We ran B3LYP-D4/C-PCM on the seventh transition state in the aqueous cleavage of the Si-N bond of Si(NH2)3-N(CH3)SiH3 (a cluster model of SiCN) by water (helped by H3PO4) (3 further explicit waters, etchant at 1 mol/L, associative path; at this point: H transfer) and found that its r(Si–N_leaving) is 1.726 Å and its abs(ν_imag) is 958 cm⁻¹.